{"compound": "intermetallic MgIn2", "space_group": "I4/mmm, #139", "system": "[110] axis strained uniaxially by +3%", "method": "MACE-MPA-0 (machine-learned potential)", "remark": "without LO-TO splitting", "top zone-centre optical mode [cm^-1]": 170}
{"compound": "intermetallic TaTiIr10", "space_group": "Pmmm, #47", "system": "(001) biaxial strain, ε_∥ = +2%, ε_⊥ = 0", "method": "GGA-PBEsol", "density of states within about 0.4 eV of the Fermi energy [states/eV per atom]": 0.795, "E(ε) − E(0) [meV/atom]": 25.97, "average in-plane stress (σ_xx + σ_yy)/2 (tensile > 0) [GPa]": 14.44}
{"compound": "LaAg5Se4 (lanthanum silver selenide)", "space_group": "C2/m, #12", "system": "at the lattice parameters of LaAg5S4", "method": "HSE", "computed min. direct gap [eV]": 0.763}
{"compound": "HfMnAuRh", "space_group": "F-43m", "method": "WC", "net magnetization [μB/atom]": 1.09}
{"compound": "KH2PO3Se", "space_group": "Cm, #8", "system": "[100]–[010] shear strain: +3.6%", "method": "mBJ", "m_e* [m_e]": 0.86}
{"compound": "RhAl3", "space_group": "P63/mmc", "method": "PET-MAD-S 1.6 (machine-learned potential)", "formation energy [eV atom⁻¹]": -0.71}
{"compound": "intermetallic V6WPd", "space_group": "Fmmm, #69", "method": "r²SCAN", "lattice constant a [Å]": 6.000, "lattice constant b [Å]": 6.004, "unit-cell parameter c [Å]": 12.13, "ρ_calc [g/cm3]": 9.054, "average nearest-neighbor distance ⟨d_NN⟩ [Å]": 2.577}
{"compound": "CdPb4SeTe4", "space_group": "Imm2", "method": "HSE", "formation energy [eV atom⁻¹]": -0.48}
{"compound": "intermetallic PtPd2Zn6", "space_group": "C2/m, #12", "system": "-2.25% equibiaxial strain in (001)", "method": "vdW-DF-C09", "density of states within about 0.2 eV of the Fermi energy [states/eV per atom]": 0.259}
{"compound": "Ga4AlBP4Sb2", "space_group": "Cm", "method": "r2SCAN+SOC", "m_e* [m_e]": 0.28}
{"compound": "Zn3Pb3S2Se4", "space_group": "Cm, #8", "method": "r²SCAN", "m_e* [m_e]": 0.47}
{"compound": "intermetallic W8Al", "space_group": "Immm, #71", "method": "LAK", "density of states within about 0.2 eV of the Fermi energy [states/eV per atom]": 0.526}